adsorbate-free α-quartz SiO2(0001) terminated by siloxane bridges, etch step (*O)2SiF2 + HF(g) + HF(g) → (*O)SiF3 + *OH + HF(g) (HF breaking the Si-O back bond, with a second HF as the proton's relay; once the site has reacted with 2 HF), 1.44 nm² cell
functional: HSE06-D3(BJ)//r²SCAN+rVV10 with a CCSD(T) cluster correction
remark: not checked against measurements
combined adsorption energy E_ads of both molecules in the pre-reaction complex (negative if favourable): -0.68 eV
E(separated products) − E(separated reactants): -0.25 eV
energy of reaction from infinitely separated reactants to surface-bound products prior to desorption: -0.55 eV

β-Si3N4(0001) with surface densities of 6.0 NH2/nm² and 6.0 NH/nm², etch step (*N)SiF3 + HF(g) + H2O(g) → *NH + H2O(g) + SiF4(g) (HF breaking the last Si-N back bond, with H2O as the proton's relay; once the site has reacted with 2 HF; the site also has a dative bond), 1.50 nm² cell
functional: ωB97M-V//r²SCAN+rVV10 with a CCSD(T) cluster correction
remark: not checked against measurements; a proton is already shared or passed in the adsorbed state; the reference surface relaxed to a lower form
combined adsorption energy of the two reactant molecules before reaction (negative = exothermic): -1.23 eV